DFT results

r²SCAN+rVV10 predicts that the etch step (*AsH)(*Cl)InCl2 → the surface without it + InCl3(g) (InCl3 leaving; once the site has reacted with 3 HCl) on clean InAs(110) surface (1.57 nm² supercell) (remark: it's only for a move to another site; the saddle may be that of another motion) has a qTS(As) of the reacting atom (Bader) of -0.27 e and a qTS(Cl) of the reacting atom (Bader) of -0.65 e.